First-principles data

## LuYO₄ [Cm]
PBEsol results
calculated minimum direct band gap: 3.744 eV